DFT results

## TiMnCoGe (F-43m, No. 216)
HSE06 hybrid DFT results
theoretical E<sub>g</sub>: 1.22 eV

## TaMo5 (P-3m1), (10-10) surface, 11.6 Å film
r²SCAN+D3(BJ)-ATM+SOC results
theoretical E<sub>g</sub>: 0.00 eV

## CaMg<sub>5</sub>P<sub>4</sub>(11-20) surface (P-3m1, No. 164), film 8.4 angstroms in thickness
HSE12s results
theoretical E<sub>g</sub>: 1.91 eV

## CaMg<sub>2</sub>CdTe<sub>4</sub> (I4/mmm, No. 139)
HSE06 hybrid DFT results
theoretical E<sub>g</sub>: 0.75 eV

## CaNiSb<sub>2</sub>(100) surface (P4/nmm, No. 129), film 4.3 angstroms in thickness
PBEsol+DMFT results
theoretical E<sub>g</sub>: 0.00 eV

## Ag<sub>2</sub>CdGeSeTe<sub>3</sub> (Cm, No. 8)
HSEsol results
theoretical E<sub>g</sub>: 0.47 eV

## In<sub>2</sub>AuCoSb<sub>2</sub>(11-20) surface (R-3m, No. 166), film 6.7 angstroms in thickness
r²SCAN+rVV10 results
theoretical E<sub>g</sub>: 0.00 eV

## hexagonal YH<sub>3</sub>O<sub>3</sub>(0001) surface, film 3.5 angstroms in thickness
HSE06 hybrid DFT results
theoretical E<sub>g</sub>: 6.02 eV

## MnCo<sub>2</sub>Al<sub>3</sub>(110) surface (P4/mmm, No. 123), film 4.0 angstroms in thickness
HSE06 hybrid DFT results
theoretical E<sub>g</sub>: 0.00 eV

## ScPdP (Pnma), (010) surface, 7.6 Å film
BLYP results
theoretical E<sub>g</sub>: 0.35 eV

## CaAgAl3 (I4mm)
DFT (PBEsol) results
theoretical E<sub>g</sub>: 0.00 eV

## MgPd5Al4 (P4/mmm)
HSE06 hybrid DFT results
theoretical E<sub>g</sub>: 0.00 eV